Simulation summary

We ran PBE0-D3(BJ) on r²SCAN+rVV10 geometries on the reaction Hf-O + HF → Hf-F + H-O of one molecule with one Hf-O bond in a-Hf2Si2O5N2 (cleavage of one 2.04 Å bond selected for a low-lying TS, attacked Hf coordinated to 2 N and 3 O, departing O to 3 Hf at 100° and 143° relative to the cleaved bond) (remark: a learned potential made the glass) and found that its calculated HOMO–LUMO gap at Γ of the initial molecule-free cell is 4.85 eV and its calculated supercell band gap at Γ with the unreacted molecule nearby is 4.83 eV. When the reaction Si-O + HF → Si-F + H-O of one molecule with one Si-O bond in a-Si4O5N2 (a single 1.64 Å bond, picked for its low TS energy, between the attacked Si (bound to 3 O, 1 N) and the leaving O (bound to 2 Si, bond angle 125°)) is calculated with PBE0-D3(BJ) on r²SCAN+rVV10 geometries (remark: a learned potential made the glass), the calculated HOMO–LUMO gap at Γ of the initial molecule-free cell is 6.07 eV and the calculated supercell band gap at Γ with the unreacted molecule nearby is 6.11 eV. We ran r²SCAN+rVV10 on the reaction Si-N + HCl → Si-Cl + H-N of one molecule with one Si-N bond in amorphous Si36N22C28H54 (SiCN:H, [H] = 39 at.%) (one Si–N bond (1.77 Å) selected for a low-lying TS, with 2 N and 2 C on the attacked Si, and 1 H and 2 Si on the leaving N, whose other bonds make angles of 116° and 118° with it) (remark: the glass is a bond-switching model) and found that its calculated HOMO–LUMO gap at Γ of the initial molecule-free cell is 3.94 eV. When the reaction Si-Si + H2 → Si-H + H-Si of one molecule with one Si-Si bond in a-Si:H with 10 at.% H (H12Si108 model) (scission of a representative 2.44 Å Si–Si bond, attacked end attached to 4 Si, leaving end to 4 Si at 99°, 107° and 132° relative to the scissile bond) is calculated with r²SCAN+rVV10 (remark: a learned potential made the glass), the calculated HOMO–LUMO gap at Γ of the initial molecule-free cell is 1.17 eV, the calculated supercell band gap at Γ with the unreacted molecule nearby is 1.15 eV and the calculated Γ-point electronic gap of the cell in the reaction's final state is 1.15 eV.